Calculated properties

When rhombohedral CoAg [No. 166] (uniaxial strain ε = +1.5% along [0001]) is calculated with DFT-PBEsol, the lattice parameter along the a axis is 2.662 angstrom, the lattice constant c is 13.52 angstrom, the mass per unit volume is 10.02 g/cm³, the average nearest-neighbour interatomic distance is 2.662 angstrom, the distance from silver to the closest atom in its first coordination shell is 2.662 angstrom and the first-shell Ag bond distance (max.) is 2.728 angstrom. We ran DFT-PBE on tetragonal TiTaCo$_{2}$ [No. 123] and found that its density of states N(E) averaged over approximately E$_{F}$ ± 0.2 eV is 0.869 states/eV per atom, its average Fermi velocity is 2.701 10⁵ m/s, its orientationally averaged unscreened plasma frequency is 4.506 eV, its in-plane Drude plasma frequency is 4.973 eV, its orientationally averaged ρλ figure of merit is 9.853 10⁻¹⁶ Ω m² and its ρλ perpendicular to the c-axis is 8.232 10⁻¹⁶ Ω m². When rhombohedral lithium indium oxide (LiInO$_{2}$) [No. 166] (uniaxial strain ε = -0.75% along [0001]) is calculated with PBE+D3(BJ), the lowest zone-center optical phonon frequency (negative if imaginary) is 138.1 1/cm. When orthorhombic SnMgO$_{2}$ [No. 39] is calculated with DFT (LDA), the computed band-gap energy is 1.0 eV. We ran DFT-PBE on tetragonal ordered Zr$_{0.5}$Hf$_{0.5}$O$_{2}$ [No. 115] (+2% biaxial strain parallel to (001)) and found that its ΔE vs. the undeformed cell is 14.56 meV atom⁻¹ and its ⟨σ$_{∥}$⟩ (tension positive) is 10.28 GPa. When MoPtSeTe3 [P3m1] is calculated with DFT-r2SCAN, the density of states N(E) averaged over approximately E$_{F}$ ± 0.2 eV is 0.495 states/eV per atom. When monoclinic SnGe$_{3}$Se$_{3}$Te [No. 6] ([100]–[010] shear strain: +3.6%) is calculated with DFT-PBE, the computed lowest direct band-gap energy E$_{dir}$ is 0.505 eV. We ran GFN1-xTB (tight binding) on hcp ruthenium [No. 194] (P = 8 GPa) and found that its lowest zone-center optical phonon frequency (negative if imaginary) is 170.3 1/cm. We ran DFT-r2SCAN on hexagonal ordered K$_{1.5}$Na$_{1.5}$Bi [No. 187] (remark: doubtful) and found that its directionally averaged hole effective mass (harmonic mean) is 5.035 mₑ. When rhombohedral SrPbSe$_{2}$ [No. 166] is calculated with DFT-PBEsol, the V/N is 29 Å³ per atom. We ran PET-OMAD-S (machine-learned potential) on TaNbAsP [Cm] (-0.75% uniaxial strain along [010]) and found that its V/N is 16 Å³ per atom. We ran DFT-PBE on TiWCN [P3] (at 10 GPa) and found that its density of states N(E) averaged over approximately E$_{F}$ ± 0.4 eV is 0.344 states/eV per atom.